Simulation summary

| Formula | Space group | System | Functional | Remark | Result |
|---|---|---|---|---|---|
| ZrNbGe₂Sb₂ | P4mm | -3% biaxial strain in the (001) plane | HSE | - | lowest ω_opt(Γ) (< 0 if imaginary) 112.8 1/cm |
| potassium sodium indium fluoride K₂NaInF₆ | I4/m | on the lattice of Rb2NaInF6 | revPBE0 | - | lowest ω_opt(Γ) (< 0 if imaginary) -40.48 1/cm |
| Rb₂NaAsBr₂Cl₄ | I4/mmm | - | PET-MAD-S 1.6 (machine-learned potential) | - | lowest ω_opt(Γ) (< 0 if imaginary) -42.99 1/cm |
| manganese sulfide MnS₂ | Pa3̄ | - | r²SCAN | - | lowest ω_opt(Γ) (< 0 if imaginary) 188.0 1/cm |
| Zn5SSe3Te | R3m | - | GGA-PBEsol | - | lowest ω_opt(Γ) (< 0 if imaginary) 33.52 1/cm |
| Ga₂PN | P4/mmm | +1.2% biaxial strain in the (001) plane | HSE | - | lowest ω_opt(Γ) (< 0 if imaginary) -278.8 1/cm |
| ordered Sn₀.₂₅Ge₀.₁₂₅Si₀.₆₂₅ | Cmm2 | - | HSE | - | lowest ω_opt(Γ) (< 0 if imaginary) 73.68 1/cm |
| PbCd5S6 | R3 | on the lattice of PbCd5Se6 | r²SCAN | - | lowest ω_opt(Γ) (< 0 if imaginary) 43.73 1/cm |
| Ta-In compound Ta₈In | I4/mmm | - | PET-OMat-S (machine-learned potential) | - | lowest ω_opt(Γ) (< 0 if imaginary) 62.06 1/cm |
| SnTe2 | P-3m1 | - | BEEF-vdW | - | lowest ω_opt(Γ) (< 0 if imaginary) 89.60 1/cm |
| Pb3SnS4 | R-3m | - | r²SCAN | - | lowest ω_opt(Γ) (< 0 if imaginary) -39.57 1/cm |
| HRhS₂ | Pmn2₁ | -2% biaxial strain in the (010) plane | r2SCAN+D3(BJ) | - | lowest ω_opt(Γ) (< 0 if imaginary) 98.66 1/cm |
| SrNbNO₂ | P4mm | +1.5% shear strain between [100] and [001] | GGA-PBEsol | - | lowest ω_opt(Γ) (< 0 if imaginary) 129.9 1/cm; average high-frequency dielectric constant 5.743; directionally averaged long-wavelength refractive index 2.397 |
| ordered Ge₀.₂₅Si₀.₇₅ | I4̄2d | +3% uniaxial strain along [100], other dimensions held | HSE | - | lowest ω_opt(Γ) (< 0 if imaginary) 125.9 1/cm |
| kappa-Co3AlC | Pm-3m | - | r²SCAN | - | lowest ω_opt(Γ) (< 0 if imaginary) 188.2 1/cm |
| Ti-Nb-Co compound Ti₄NbCo | P4/mmm | - | MACE-MPA-0 (machine-learned potential) | doubtful: it relaxed to a cell whose proportions differ from the given one's by over 8% | lowest ω_opt(Γ) (< 0 if imaginary) 65.40 1/cm |